Calculated properties

When V on Si's site at the quadruple Shockley stacking fault (4,4) on (0001) in SiC in P63mc (4H polytype, Zhdanov numbers counted towards the Si face, charge +1) is calculated with PBEsol on rescaled r²SCAN geometries (VASP) (remark: not checked against measurements; uncertain by about 0.01 eV from the potential step across the fault), the segregation energy (on the site nearest the fault plane, negative if bound, from the bulk's cubic site, from the side of the polar fault on which the guest's energy is lower) is 0.105 eV and the segregation energy (on the lowest site near the fault, negative if bound, from the bulk's cubic site, from the side of the polar fault on which the guest's energy is lower) is 0.057 eV. When a Zn atom (bonded to 4 O; 2.89 Å from the defect) at an O vacancy (charge +2; the missing O was bonded to 1 In and 3 Zn; nearest metals Zn at 1.8 Å, Zn at 2.4 Å, Zn at 2.5 Å, Zn at 2.9 Å and In at 3.2 Å) in amorphous In-Ga-Zn oxide (In:Ga:Zn = 5:1:6) is calculated with LAK on r²SCAN geometries (remark: such values missed their lab check; a learned potential made the glass), the quadrupole coupling C_Q of ⁶⁷Zn is -8.8 MHz. We ran LAK on r²SCAN geometries on an O atom (bonded to 1 In and 3 Zn; 2.89 Å from the defect) at interstitial H (charge -1; as a hydroxyl; nearest metals Zn at 2.3 Å, Zn at 2.3 Å, Zn at 2.6 Å, Zn at 2.7 Å and Zn at 2.9 Å) in amorphous indium-zinc oxide (1:5 In:Zn) (remark: such values missed their lab check; a learned potential made the glass; it may ionize in a larger cell; metals trap two of the electrons, and in HSE06 such forms are almost never as stable as charge +1; the sign means little, as η is near 1) and found that its quadrupole coupling C_Q of ¹⁷O is 1.27 MHz. When the loss of one H atom from adsorbed CH3C to the Ir(111) surface, leaving CH2C* and H* is calculated with optB88-vdW//rev-vdW-DF2 (remark: the same calculation in rev-vdW-DF2 missed its lab check), the activation barrier from the adsorbed reactant is 1.02 eV. When an ordered monolayer of the carboxylic acid C11H5F17O2 (R-COOH → RCOO* + ½ H2, R = 1H,1H,2H,2H-perfluorodecyl) on bare Ru(0001) (3.17 molecules per nm², 2 per cell) is calculated with optB88-vdW on rev-vdW-DF2 geometries (remark: not checked against measurements; noisy by about 0.05 eV), the work function of the uncoated surface is 5.32 eV. We ran r²SCAN on polar orthorhombic (Pca21) HfO2 with Al on 6.25% of the cation sites and Ta on 6.25% of the cation sites (stress-free, one quasi-random Hf28Al2Ta2O64 cell, single domain, axis 1 the long one and 3 along the polarization as counted from fluorite) (remark: not checked against measurements) and found that its piezoelectric constant e33 is -1.58 C/m², its piezoelectric constant e31 is -2.89 C/m², its piezoelectric constant e32 is -1.73 C/m², its piezoelectric constant e15 is -0.54 C/m² and its piezoelectric constant e24 is 0.67 C/m². When the reaction of MoO2Br2 with HCl to form MoO2BrCl and HBr in the gas phase is calculated with transition-state theory with Eckart tunneling on r²SCAN-D4//ωB97X-D3(BJ) (remark: the same calculation in ωB97M-V missed its lab check on rates), the log10 of the rate constant in cm³ molecule⁻¹ s⁻¹ (100 °C, high-pressure limit) is -19.8, the log10 of the rate constant in cm³ molecule⁻¹ s⁻¹ (200 °C, high-pressure limit) is -18.4, the log10 of the rate constant in cm³ molecule⁻¹ s⁻¹ (300 °C, high-pressure limit) is -17.4 and the log10 of the rate constant in cm³ molecule⁻¹ s⁻¹ (400 °C, high-pressure limit) is -16.8. We ran r²SCAN on a pair made of H in an interstitial position and B at a substitutional site in diamond-cubic Ge in Fd-3m, No. 227 (at the measured lattice, charge 0, C3v symmetry, local vibrational mode: the highest of 4, mainly a stretch of B-H) (remark: rough, as the stretch pulls hard on its neighbours) and found that its harmonic wavenumber is 1890 cm-1, its harmonic wavenumber (64-site cell, one k-point) is 1892 cm-1, its harmonic wavenumber (D in place of the defect's H) is 1359 cm-1 and its harmonic wavenumber (¹⁰B in place of ¹¹B at the defect's B) is 1893 cm-1. We ran r²SCAN on the (111) intrinsic stacking fault in Si in Fd-3m, No. 227 and found that its fault energy is 54.6 mJ/m² and its fault energy before relaxation is 58.4 mJ/m². When the gas-phase dissociation Rh(Me-amd)(CO) → Rh(Me-amd) + CO (Me-amd: N,N'-dimethylacetamidinato) is calculated with ωB97M-V//ωB97X-D3(BJ) (remark: not checked against measurements; far from the other functionals; a ground state's spin is unsure), the bond dissociation energy at 0 K is 2.15 eV. When the gas-phase reaction TaO(OiPr)3 → TaO(OH)(OiPr)2 + propene is calculated with r²SCAN-D4//PBE0-D3(BJ) (remark: not checked against measurements), the activation enthalpy at 298 K (one step) is 217.1 kJ/mol. When a pair made of H in an interstitial position and F on the O site in theta-Al2O3 (charge 0, at a 3-fold site of O, C1 symmetry, local vibrational mode: the highest of 3, mainly a stretch of Al-H) is calculated with RPBE at r²SCAN's lattice (remark: rough, as the stretch pulls hard on its neighbours), the harmonic wavenumber is 1979 cm-1. When Ca-doped wurtzite AlN with 12.5% cation substitution and compensating N vacancies on 4.17% of N sites (unstressed, disorder represented by a single Al42Ca6N46 quasirandom cell) is calculated with HSE06 (remark: not checked against measurements), the lattice constant a is 3.180 Å and the lattice constant c is 5.009 Å. When a pair made of Cu in an interstitial position and N on the O site in low quartz (O2Si) (charge +2, spin 1, about C1 symmetry, nucleus: Cu with 1 N at 1.85 Å and 2 O at 1.91 to 2.21 Å, part of the defect, 1.85 Å from the atom with the most spin) is calculated with PBEsol on HSE06 geometries (remark: not checked against measurements), the quadrupole coupling eQVzz/h of ⁶³Cu is -24.5 MHz. We ran r²SCAN on an O atom (bonded to 1 In, 1 Ga and 2 Zn; 3.95 Å from the defect) at interstitial H (charge +1; as a hydroxyl; nearest metals Zn at 2.5 Å, Zn at 2.5 Å, In at 2.7 Å, Zn at 2.7 Å and In at 3.0 Å) in a-InGaZnO (In:Ga:Zn = 2:1:3) (remark: such values missed their lab check; a learned potential made the glass) and found that its quadrupole coupling C_Q of ¹⁷O is -2.41 MHz and its field-gradient asymmetry η is 0.60. We ran HSE06 on H interstitial near the amorphous HfO2/amorphous InGaZn4O7 interface (distance to interface 1 = 2.7 Å, in a-HfO2, CN(O) = 1 at q = +1, CN(Ga) = 1 and CN(Zn) = 1 at q = -1) (remark: one site in one model; shallow levels aren't counted) and found that its stable charge across the gap of amorphous InGaZn4O7 is 1 e. We ran RPBE + Boltzmann transport on AlNTi2 in P6_3/mmc, No. 194 (remark: the same calculation in r2SCAN missed its lab check) and found that its phonon-limited resistivity at 295 K (along a) is 18.2 μΩ cm, its phonon-limited resistivity at 295 K (along c) is 25.3 μΩ cm and its phonon-limited resistivity at 295 K (averaged over directions) is 20.1 μΩ cm. When an isolated pair of neutral Rb and Mo atoms (lowest electronic state found, head-on collision, by centre-of-mass energy) is calculated with scalar-relativistic ωB97M-V (remark: not checked against measurements), the distance of closest approach (at 1000 eV) is 0.646 Å and the distance of closest approach (at 3000 eV) is 0.4633 Å. When a surface Hf atom (bonded to 6 O, and to N of the adsorbate; 1.4 Å below the adsorbate-free surface's top heavy atom) beside intact adsorbed Sn(NMe2)4 on amorphous HfO2 with 6.7 OH groups/nm² (adsorption density 0.84 nm⁻²) is calculated with HSE06 ΔSCF on r²SCAN+rVV10 geometries (remark: its lab check passed, but had no case like this; one small patch, and a learned potential made the glass; at best metastable, as a reacted form is lower; a bond of the surface opens; less sure for a transition metal in a compound), the core-level Hf 4f7/2 binding-energy shift (relative to the substrate's own line) is 0.63 eV. When Pca2₁ Hf0.5Zr0.5O2 with 6.25% Ce on the cation sites (in-plane lattice fixed to the polar phase's (001) plane at -3% biaxial strain, most stable orientation of this phase, one Hf15Zr15Ce2O64 special quasirandom structure) is calculated with r²SCAN+rVV10, the effective coordination number of O is 3.4 and the mean bond length of O is 2.136 Å. We ran PBEsol on adsorbed F* on the (110) facet of Mo in Im-3m, No. 229 ((5 4 -1) vicinal slab, no reconstruction, steps ∥ [1-11], terraces 11.5 Å across, 1 F/8.1 Å of step, mid-terrace adsorption with 1-fold bonding to terrace Mo) and found that its height above the unrelaxed terrace is 2.05 Å and its shortest F-Mo distance is 1.90 Å. We ran r²SCAN+rVV10 on rev-vdW-DF2 geometries on an ordered monolayer of the phosphonic acid C12H27O3P (R-PO(OH)2 → RPO3H* + ½ H2, R = dodecyl) on clean Ta(110) (surface density 5.21 molecules per nm², 2 in each cell) (remark: not checked against measurements) and found that its reaction energy per molecule (from the uncoated surface and the gas, negative if favourable) is -4.10 eV and its work function of the uncoated surface is 5.00 eV. We ran r²SCAN-D4/SMD//B3LYP-D4 on the aqueous cleavage of the Si-O bond of SiF-O at a corner of the cage Si4O6, whose other corners bear H (a cluster model of SiO2) by water (3 further explicit waters, in pure water, associative path) (remark: this method missed its lab check; the change with temperature is unreliable) and found that its log10 of the Eyring rate per bond in s⁻¹ (80 °C, in pure water) is 7.4 and its log10 of the Eyring rate per bond in s⁻¹ (160 °C, in pure water) is 7.0. When the gas-phase ion-pair formation e⁻ + GaMe3(C2H4) → GaMe2(C2H4)⁺ + CH3⁻ + e⁻ is calculated with PBE0-D3(BJ)//ωB97X-D3(BJ) (remark: not checked against measurements), the thermochemical threshold energy at 0 K is 8.58 eV. We ran r²SCAN+rVV10 on P21/c ZrO2 co-doped with 6.25% Gd on the cation sublattice and 3.12% F on the anion sublattice (unstressed, disorder represented by a single Zr30Gd2O62F2 quasirandom cell) and found that its effective coordination number of Gd is 6.9, its mean bond length of Gd is 2.274 Å, its effective coordination number of Zr is 6.7, its mean bond length of Zr is 2.144 Å, its effective coordination number of O is 3.4 and its mean bond length of O is 2.149 Å. When Al on the Ti site in C54 Si2Ti in Fddd, No. 70 is calculated with PBEsol (remark: not checked against measurements), the lowest principal value of the elastic dipole (positive if it expands the crystal) is -1.0 eV, the middle principal value of the elastic dipole (positive if it expands the crystal) is 1.5 eV and the highest principal value of the elastic dipole (positive if it expands the crystal) is 4.6 eV. When Hf2CuSb3 in P-4m2 (r2SCAN structure) is calculated with PBEsol, the ballistic conductance per area (across the (001) plane) is 0.280 ×10¹⁵ S/m², the ballistic conductance per area (across the (100) plane) is 0.500 ×10¹⁵ S/m², the ballistic conductance per area (across the (110) plane) is 0.467 ×10¹⁵ S/m², the ballistic conductance per area (across the (101) plane) is 0.473 ×10¹⁵ S/m² and the ballistic conductance per area (across the (111) plane) is 0.458 ×10¹⁵ S/m². When (B, Y) co-doped layered hexagonal AlN with 12.5% B and 12.5% Y on the cation sites, layers held flat (unstressed, disorder represented by a single Al36B6Y6N48 quasirandom cell) is calculated with r²SCAN+rVV10, the volume per cation site is 21.03 Å³ and the c/a ratio is 1.270. We ran rev-vdW-DF2 on the dissociation of SiH3N(C(CH3)(NCH3))(CH3)* into SiH2N(C(CH3)(NCH3))(CH3)* and H* on Ni-terminated δ-Ni2Si(100) (cell axes b < a < c) (remark: not checked against measurements) and found that its reaction energy (each species adsorbed separately) is -0.35 eV. When a single Si vacancy at the Si-terminated (110) surface of B20 RhSi (bulk-truncated surface, most stable termination) is calculated with r²SCAN + transition-state theory with r²SCAN vibrations (remark: this method missed its lab check on pure metals' adatoms; a lower path may exist), the log10 of the defect's own diffusion coefficient in cm²/s at 300 °C (across [001]) is -20.0, the log10 of the surface mass-transport diffusivity δD in cm³/s at 100 °C (across [001], stoichiometric crystal) is -47.3, the log10 of the surface mass-transport diffusivity δD in cm³/s at 300 °C (across [001], stoichiometric crystal) is -34.4 and the log10 of the surface mass-transport diffusivity δD in cm³/s at 400 °C (across [001], stoichiometric crystal) is -30.8. When a Si dangling bond (backed by two Ge and one O) near the interface of HfO2/SiO2 on Si0.75Ge0.25(001) strained to Si (0.4 Å into the Si0.75Ge0.25 from interface 4, the lower (001) face of Si0.75Ge0.25 against SiO2, total charge 0, reaction: Si• + H2 → Si-H + H) is calculated with r²SCAN + transition-state theory with a kT/h prefactor (remark: one path at one site in one model; the released atom ends up bonded, not free; the same calculation in HSE06 missed its lab check), the log10 of the zero-point-corrected forward rate per second (at 125 °C) is 2.3 and the log10 of the zero-point-corrected forward rate per second (at 400 °C) is 6.9. When N-decorated O vacancy near the interface of amorphous SiO2 on amorphous InGaZnO4 (interface model 2) (6.6 angstroms inside the InGaZnO4 (amorphous) from interface 1) is calculated with HISS (remark: one site in one model; a nearby site is lower; a lower state of another sort isn't counted; a lower structure may be missing; includes a wider rearrangement of the stack; not checked against measurements), the binding energy (positive if bound) relative to a free N atom (charge +2 before and after) is 3.93 eV.